First-principles data

With PBE0-D3(BJ)//ωB97X-D3(BJ), we obtain for the gas-phase DI channel e⁻ + SiCl3 → 2e⁻ + SiCl2⁺ + Cl (remark: not checked against measurements) a thermodynamic threshold (T = 0 K) of 12.45 eV.
Calculations on the gas-phase dissociative electron attachment e⁻ + SnH(OMe)2 → Sn(OMe)2⁻ + H with CCSD(T)//ωB97X-D3(BJ) (remark: not checked against measurements) yield a thermodynamic threshold (T = 0 K) of 0.19 eV.
With B2GP-PLYP-D3(BJ)//ωB97X-D3(BJ), we obtain for dissociative attachment of an electron to the isolated 1:1 tetrahydrofuran adduct of HfF4 to give the HfF4⁻ anion and free THF (thf: tetrahydrofuran) (remark: not checked against measurements) a thermodynamic threshold (T = 0 K) of 0.73 eV.
With PBE0-D3(BJ)//ωB97X-D3(BJ), we obtain for the gas-phase ion-pair formation e⁻ + IrCp(C2H4) → IrCp⁻ + C2H4⁺ + e⁻ (remark: not checked against measurements) a thermodynamic threshold (T = 0 K) of 12.13 eV.
Calculations on the gas-phase dissociative electron attachment e⁻ + Ti(SiMe3)Cl3 → Ti(SiMe3)Cl2 + Cl⁻ with r2SCAN-D4//ωB97X-D3(BJ) (remark: not checked against measurements) yield a thermodynamic threshold (T = 0 K) of 1.15 eV.
Calculations on the gas-phase dissociative electron attachment e⁻ + W(tBu)F5 → W(tBu)F4⁻ + F with B2GP-PLYP-D3(BJ)//ωB97X-D3(BJ) (remark: not checked against measurements) yield a thermodynamic threshold (T = 0 K) of 2.36 eV.
With r2SCAN-D4//ωB97X-D3(BJ), we obtain for the gas-phase dissociative electron attachment e⁻ + Rh(allyl)(CO)2 → Rh(CO)2⁻ + allyl (remark: not checked against measurements) a thermodynamic threshold (T = 0 K) of 0.94 eV.
Calculations on the gas-phase dissociative ionization e⁻ + Al(vinyl)3 → Al(vinyl)2 + C2H3⁺ + 2 e⁻ with B2GP-PLYP-D3(BJ)//ωB97X-D3(BJ) (remark: not checked against measurements) yield a thermodynamic threshold (T = 0 K) of 12.49 eV.